Calculated properties

- hexagonal Al3Cu2La (P6/mmm), Co on the Cu site (CoCu), substitution level 1/18: PBEsol energy of substitution -0.02 eV
- L12-ordered Pt3Cr, Re on the Cr site (ReCr), substitution level 1/8: r2SCAN (remark: doubtful) energy of substitution 0.87 eV
- LaPdGeN (P4/nmm), O substituting for N, 1 in 8: r2SCAN+rVV10 energy of substitution -2.36 eV
- trigonal In4N2PAs (P3m1), Si on the P site (SiP), substitution level 1/4: r2SCAN+SOC (remark: doubtful: it includes the strain energy of another functional's geometry) energy of substitution 1.71 eV
- Sr3V2O8 (R-3m), Pb substituting for Sr (10-fold site), 1 in 6: LDA (remark: doubtful: it includes the strain energy of another functional's geometry) energy of substitution 4.76 eV
- orthorhombic CdCu2SiS4 (Pmn21), Ca on the Cu site (CaCu), substitution level 1/8: r2SCAN energy of substitution -1.16 eV
- rhombohedral GaPt3O8 (R-3m), Si on the Ga site (SiGa), substitution level 1/4: rVV10 energy of substitution -2.81 eV
- hexagonal Ga3Ru2Mg3 (P-62m), Co on the Ru site (CoRu), substitution level 1/6: rev-vdW-DF2 (remark: doubtful: it includes the strain energy of another functional's geometry) energy of substitution 0.30 eV